r²SCAN+rVV10 predicts that Cs3AuBr(071) [Ama2, orthorhombic] has a surface energy γ of 0.19 J/m2.
r²SCAN+U gives Nb3V3O8(001) [P2/m, monoclinic] a surface energy γ of 1.46 J/m2.
r2SCAN predicts that CaMo3Tc3Ge6 [P6mm] has a cell volume per atom of 16.5 A^3/atom.
Boltzmann equation in r²SCAN gives YRhB2O6 [C2/c, monoclinic] an off-diagonal share of the lattice thermal conductivity at room temperature from r2SCAN Boltzmann transport of 3.51 %, a ratio of largest to smallest principal lattice thermal conductivity at room temperature from the phonon Boltzmann equation at the r²SCAN level of 1.34, a lattice thermal conductivity along the least conductive direction at room temperature (BTE, r2SCAN) of 11.06 W/(m K), a mean fractional phonon linewidth at room temperature from r²SCAN Boltzmann transport calculations of 1.67 % and a mean κ_lat at room temperature obtained by solving the phonon Boltzmann equation with r2SCAN force constants of 12.38 W/(m K).
r²SCAN, quasi-harmonic to first order predicts that L12 Fe3Ga has an α_V/3 at room temperature (r2SCAN) of 12.6 10⁻⁶/K, an average linear thermal expansion coefficient from 300 to 1000 K calculated with r2SCAN of 13.8 10⁻⁶/K, a thermodynamic Gruneisen parameter γ_th at room temperature from the r2SCAN meta-GGA of 1.93 and a r2SCAN thermal pressure coefficient at room temperature of 6.14 MPa/K.
r2SCAN gives La2SiO [P4/nmm, tetragonal] an E_f of -1.90 eV per atom.
r2SCAN predicts that Mg2Zn3Ga(11-23) [P63/mmc, hexagonal] has a surface energy γ of 0.86 J/m2.
r²SCAN+U gives ZrWO5 [P4/n, tetragonal] a static ε_r of 17.5.
HSE06 predicts that Al4Si4C7 [R-3m, rhombohedral] has a computed direct band gap of 2.36 eV, a density of 3.12 g/cc and a decomposition energy ΔE_d (compound minus competing phases) of 75 meV atom⁻¹.
r²SCAN+rVV10 gives Sr4SnTe5 [R-3m] a shear modulus μ of 23 GPa and a Young's modulus of 58 GPa.
HSE06+D3 predicts that Ag2Sn2Te3 [R-3m] has an E_f of -0.21 eV per atom.
r2SCAN predicts that Sc3N2Se [P63/mmc, hexagonal] has a density of 4.80 g/cc, a decomposition energy ΔE_d (compound minus competing phases) of 65 meV atom⁻¹, an energy of cohesion of 6.03 eV per atom and a DOS at the Fermi level of 0.23 per eV per atom.